TaSnSe2 (P63/mmc), B_i (q = 0) defect, 32-atom supercell by r2SCAN meta-GGA (remark: doubtful: the cells may differ in a second way, such as a distortion that only some of them made, so their differences needn't come from the stated change) -> density of states N(E) averaged over approximately EF ± 0.4 eV 0.216 states/eV per atom
Pt5Cu4 (P1), Zn substituting for Cu (site 1 of 4), 1 in 16 by HSE03 -> density of states N(E) averaged over approximately EF ± 0.4 eV 0.557 states/eV per atom